Calculated properties

Si vacancy near the interface of coherently strained Si0.5Ge0.5 on a Si(001) substrate, 7.7 angstroms inside the Si0.5Ge0.5 from interface 1, at a site with 2 Ge and 2 Si bonds by HISS (remark: one site in one model; shallow levels aren't counted) => energetically favoured charge state with E_F at the top of the Si0.5Ge0.5 valence band 0.00 e, stable charge state at the CBM of Si0.5Ge0.5 -2 e